Calculated properties

NaScO2 in P63/mmc by r2SCAN meta-GGA -> lowest optical phonon at the zone centre (negative if imaginary) 71.20 cm⁻¹, mean electronic relative permittivity 3.547, long-wavelength refractive index (mean over directions) 1.883, birefringence (extraordinary less ordinary index) -0.262
chalcopyrite CdSiAs2, strained +1.5% in shear between [110] and [001] by HSE06 hybrid DFT -> lowest optical phonon at the zone centre (negative if imaginary) 52.64 cm⁻¹